DFT results

Crystal & Space group & Functional & Shear modulus [GPa] & Young's modulus [GPa] \\
\hline
CdNaAsO$_4$ & Pnma & r²SCAN & 33 & 88 \\